[r2SCAN+rVV10] TlSbSe2 [P-1]: shear modulus = 11 GPa, modulus of elasticity = 29 GPa
[r2SCAN+rVV10] O3-lithium chromium oxide: shear modulus = 90 GPa, modulus of elasticity = 223 GPa
[r2SCAN+rVV10] UNCl3 [Cmcm]: shear modulus = 21 GPa, modulus of elasticity = 54 GPa
[r2SCAN meta-GGA] GdOsIr [Imma]: shear modulus = 65.1 GPa, modulus of elasticity = 177 GPa
[DFT (PBE)] BaMgAu [Pnma]: shear modulus = 10 GPa, modulus of elasticity = 26 GPa
[r2SCAN meta-GGA] W4ReAlC6 [R-3m], no spin: shear modulus = 233 GPa, modulus of elasticity = 576 GPa
[r2SCAN meta-GGA] copper(I) sulfide (Cu2S) [Cmcm]: shear modulus = 23 GPa, modulus of elasticity = 60 GPa
[DFT (PBE)] ScTiTaB6 [P-6m2]: shear modulus = 247.2 GPa, modulus of elasticity = 558 GPa
[DFT (PBE)] Y2ScB6 [P6/mmm]: shear modulus = 154 GPa, modulus of elasticity = 355 GPa
[r2SCAN meta-GGA] SnAs2 [P-3m1]: shear modulus = 28 GPa, modulus of elasticity = 74 GPa
[r2SCAN meta-GGA] GdAlSi [P-6m2]: shear modulus = 64 GPa, modulus of elasticity = 154 GPa
[r2SCAN meta-GGA] ZrN [P63/mmc], no spin: shear modulus = 138 GPa, modulus of elasticity = 351 GPa; vs measured: ZrN (cubic rocksalt, Fm-3m): shear modulus = 157 GPa; ZrN (fcc, Fm-3m): Young's modulus = 510 GPa